Simulation summary

We ran LAK on r²SCAN geometries on an In atom (with a share of the trapped electrons; neighbours O at 2.14, 2.17, 2.19 and 2.54 Å; nearest metal Ga at 2.62 Å; 1.91 Å from the defect) at an O vacancy (charge 0; the missing O was bonded to 2 In and 1 Ga; nearest metals Ga at 1.9 Å, In at 1.9 Å, In at 2.4 Å, Zn at 3.3 Å and Zn at 3.4 Å) in low-density a-InGaZnO4 model with ρ = 4.75 g·cm⁻³ (remark: such values missed their lab check, which had only other elements; a learned potential made the glass; the structure isn't a minimum in HSE06; the sign means little, as η is near 1) and found that its QCC C_Q for In-115 is -242 MHz and its EFG tensor asymmetry is 0.97.

When an O atom (bonded to 3 In and 1 Ga; 3.91 Å from the defect) at interstitial H (charge +1; as a hydroxyl; nearest metals Ga at 2.4 Å, In at 2.6 Å, In at 2.7 Å, In at 3.0 Å and Ga at 3.3 Å) in amorphous oxide with a metal composition of In:Ga:Zn = 2:2:1 is calculated with r²SCAN (remark: not checked against measurements; a learned potential made the glass; includes a lasting rearrangement of the glass; without the cell's charged background, about 0.2 eV higher per unit of positive charge; with the core hole its sign may differ), the initial-state O 1s core-level shift (CLS) from the mean O binding energy in the defect-free film is -0.13 eV and the defect-induced initial-state shift in the O 1s binding energy of the same atom is 0.04 eV.

When the hydrolysis of the Si–H bond of the silicon cluster model SiH(SiH3)2-H in water (associative mechanism, in pure water, 4 extra water molecules treated explicitly) is calculated with PBE0-D3(BJ)/SMD//B3LYP-D4 (remark: this method missed its lab check), the complexation free energy at 25 °C (reactant complex minus separated reactants) is 24.5 kJ mol⁻¹, the relative Gibbs energy of the intermediate adduct (25 °C, separated reactants taken as zero) is 111.8 kJ mol⁻¹, the Gibbs free energy of TS2 (Si–H cleavage and 2 H transfers) relative to the separated reactants at 25 °C is 111.5 kJ mol⁻¹ and the relative free energy of the product complex (PC) at 25 °C, with the sum of the isolated reactants set to zero is -20.5 kJ mol⁻¹.

We ran rev-vdW-DF2//r²SCAN+rVV10 on the reaction O-Hf(NEtMe)3* + MeOH → O-Hf(NEtMe)2(OMe)* + HNEtMe (co-reactant's ligand exchange; following O-H* + Hf(NEtMe)4 → O-Hf(NEtMe)3* + HNEtMe; the grafted Hf is bonded to one O and one OH of the surface) on α-cristobalite SiO2(101) surface with a single-silanol density of 4.9 nm⁻² (surface supercell of 1.63 nm²) (remark: r2SCAN+rVV10 missed its lab check on barriers; a barrierless path may exist) and found that its transition-state energy relative to the adsorbed state is 0.22 eV, its TS energy vs. separated reactants is -0.60 eV, its reverse activation barrier measured from the adsorbed final state is 0.37 eV and its effective energy barrier including the desorption step (largest climb from any state to any later state) is 0.58 eV.

We ran optB88-vdW on rev-vdW-DF2 geometries on an ordered monolayer of the thiol C8H18S (R-SH → RS* + ½ H2, R = octyl) on clean Ru(0001) single-crystal surface (coverage 5.29 molecules nm⁻², 1 per surface cell) (remark: this kind of calculation missed its lab check; such changes were mostly too negative; noisy by about 0.05 eV) and found that its work function shift ΔΦ on coating is -2.42 eV.

We ran r²SCAN+rVV10 on initially bare monoclinic HfO2(-111), after replacing 6.9 O per nm² by S (1.31 nm² cell) (remark: a rebuilt layer, which a real surface needn't reach) and found that its nbb,broken per simulation cell is 3.

When a pseudomorphic Ru overlayer on Ag(111) is calculated with GGA-PBEsol (remark: the same calculation in r2SCAN+rVV10 missed its lab check on wetting), the formation energy per atom of monolayer 1 relative to the unstrained bulk metal (negative = wetting) is 1.91 eV, the layer-resolved formation energy per atom, ML 2, relative to unstrained bulk metal is -0.30 eV, the layer-resolved formation energy per atom, ML 3, relative to unstrained bulk metal is 0.20 eV, the Δγ = (EML/sub − E_sub − N E_bulk)/A is 4.30 J/m2, the average energy per atom to desorb the whole first monolayer as free atoms is 5.86 eV and the energy change per atom on swapping the first monolayer with the substrate's outermost layer is -0.48 eV.

We ran a collision-limit estimate on PBE0-D3(BJ) on the gas-phase reaction SiMe(OH)3 → Si(OH)3 + Me (remark: not checked against measurements) and found that its log10(k∞,max/s⁻¹) at 200 °C is -25.0, its log10(k∞,max/s⁻¹) at 300 °C is -17.5 and its log10(k∞,max/s⁻¹) at 400 °C is -12.2.

We ran LAK on r²SCAN geometries on an In atom (bonded to 6 O; 3.26 Å from the defect) at interstitial H (charge -1; as H on metal; nearest metals Zn at 1.8 Å, In at 2.0 Å, In at 2.1 Å, Zn at 3.2 Å and In at 3.3 Å) in amorphous oxide with a metal composition of In:Ga:Zn = 10:1:1 (remark: such values missed their lab check, which had only other elements; a learned potential made the glass; usually not the lowest form at this charge) and found that its QCC C_Q for In-115 is 150 MHz.

We ran PBE0-D3(BJ)//ωB97X-D3(BJ) on the gas-phase dissociative electron attachment e⁻ + MoCl3(PMe3)2 → MoCl3(PMe3)⁻ + PMe3 (remark: not checked against measurements) and found that its thermochemical threshold at 0 K is -0.51 eV.

When an O atom (bonded to 3 Ga at 1.83 to 2.00 Å) in amorphous Ga-Zn oxide (Ga:Zn = 2:1) (defect-free, quenched sample 1) is calculated with r²SCAN with semicore states (remark: such values missed their lab check; a learned potential made the glass), the C_Q(¹⁷O) is 5.58 MHz.

When SiCl on NiSi(111) with mixed Ni/Si termination (A = 1.16 nm²) is calculated with optB88-vdW//rev-vdW-DF2 (remark: not checked against measurements; at best metastable in rev-vdW-DF2), the adlayer formation energy per adsorbate at 10.4 nm⁻², from SiH4(g), HCl(g) and H2(g) is -0.87 eV.

We ran HSE on H interstitial near the amorphous Al2O3/amorphous InGa3Zn2O8 interface (1.9 Å from interface 1 in a-Al2O3, bonded to 1 O for q = +1 and to 1 Ga for q = -1) (remark: one site in one model; shallow levels aren't counted) and found that its lowest-formation-energy charge state across the whole amorphous InGa3Zn2O8 band gap is 1 e.

When gaseous Ru(O)H⁻ (triplet, anion of: hydridooxoruthenium) is calculated with r²SCAN-D4//ωB97X-D3(BJ) (remark: a ground state's spin is unsure), the E_elec(S = 2) − E_elec(S = 1) is 0.32 eV.

We ran r²SCAN on r²SCAN+rVV10 geometries on a Si atom (in CH3Cl2Si; bonded to C and 2 Cl, and to Co of the surface) of reacted SiMeCl3 (split into CH3Cl2Si (on Co and Si) and Cl (on Co and Si)) on CoSi2(111) without adsorbates, its outer trilayer consisting of one Co plane between two Si planes (surface concentration Γ = 0.91 nm⁻²) (remark: other products may be lower) and found that its ground-state partial charge on Si from Bader analysis is 1.96 e, its net Bader charge of the core-ionized silicon atom, core-hole charge included is 1.12 e and its Bader electrons gained by the adsorbate upon core-hole creation (overestimates the charge transfer) is 1.04.

We ran PBE0-D3(BJ) on r²SCAN+rVV10 geometries on one Cl2 molecule in Si30C10O55H30 supercell representing OSG (SiCOH) with 1 terminal methyl per 3 Si (lowest-energy solute site in one amorphous cell, centred 2.51 Å from the nearest atom of the solute-free host, minimum solute–host separation r(Cl–H) = 2.92 Å) (remark: not checked against measurements; the glass is a bond-switching model) and found that its dissolution energy (referenced to the free gas, negative if favorable) is -0.50 eV.